Computed values

## tetragonal LaC2 (I4/mmm), neutral C interstitial, 24-atom cell, C-rich
DFT-PBEsol results
E_f: 1.2 eV

## W2MoSi6 (C222), (001) surface, 13.2 Å film
DFT-HSE06 results
theoretical band gap Eg: 0.0 eV